| formula | space group | system | functional | remark | nuclear quadrupole coupling constant (NQCC) of gallium-69 [MHz] | integrated spin magnetization in the atom's Voronoi volume [electrons] |
|---|---|---|---|---|---|---|
| beta-gallium(III) oxide | - | V_{Ga}–S_{O} pair, charge 0, spin 1/2, on the Ga site with 4 O at a mean 1.84 Å and the O site with 3 Ga at a mean 1.87 Å, about C1 symmetry, nucleus: Ga with 6 O at 1.93 to 2.05 Å, 3.08 Å from the atom with the most spin | r2SCAN on HSE06 geometries | a lower, rearranged state exists | 13.3 | 0.004 |
| wurtzite GaN | P63mc | Cd on Ga's site next to P on N's site, charge 0, spin 1/2, about Cs symmetry, nucleus: Ga with 3 N at 1.92 to 1.94 Å and 1 P at 2.22 Å, 2.22 Å from the atom with the most spin, mean of 2 alike | DD-PBE0 on HSE06 geometries | - | 11.0 | 0.007 |